Simulation summary

crystal & case & functional & remark & result \\
\hline
amorphous HfO$_{2}$ bearing 6.7 fluorine atoms per square nanometer & reaction MoO2Cl2 → MoO2Cl* + Cl* (with one of the surface's O pulled off it and onto the Mo in the product's settled form), 1.19 nm² cell & ωB97M-V//r²SCAN+rVV10 & r2SCAN+rVV10 missed its lab check on barriers; includes a rearrangement of the surface; one patch of a glass that a learned potential made; the slab has a lower form & activation energy E$_{a}$ referenced to the adsorbed state 0.42 eV \\
clean Ru(0001) surface & tris(acetylacetonato)ruthenium adsorbed on a full inhibitor layer of butanethiol (bound by BuSH → C4H9S* + ½ H2; 5.7 per nm²), 1.57 nm² cell, gas at 10 Pa & transition-state theory on optB88-vdW//r²SCAN+rVV10 & not checked against measurements; with estimated vibrations & log10(equilibrium coverage) of the molecularly adsorbed species at 250 °C, as a fraction of sites and with reactions neglected -6.6 \\
W(110) with a (2×1) overlayer of 0.5 ML O in threefold hollow sites & reaction Hf(NMe2)4 → Hf(NMe2)3* + NMe2* (Hf(NMe2)4 = tetrakis(dimethylamido)hafnium) at a full inhibitor layer of aniline (bound by aniline → C6H6N* + ½ H2; 3.5 per nm²), 1.70 nm² cell & optB88-vdW//r²SCAN+rVV10 & not checked against measurements; the inhibitors move aside, over an unknown barrier & reaction energy from the separated reactants to the adsorbed products 0.55 eV \\
a-SiO$_{2}$ (4.1 OH/nm²) & reaction Mo(MeCp)(CO)2(NO) → Mo(MeCp)(CO)(NO)* + CO (Mo(MeCp)(CO)2(NO) = dicarbonyl(methylcyclopentadienyl)(nitrosyl)molybdenum) at a full inhibitor layer of acetic acid (bound by AcOH + OH* → C2H3O2* + H2O; 3.4 per nm²), less one molecule per cell,, 1.45 nm² cell & r²SCAN+rVV10 & not checked against measurements; an unconfirmed saddle; one patch of a glass that a learned potential made; the slab has a lower form & transition-state level, with the zero of energy at the separated reactants 1.11 eV; activation energy E$_{a}$ referenced to the adsorbed state 1.89 eV; increase in TS energy caused by the inhibitor, relative to the uninhibited surface, each at its best site 0.31 eV \\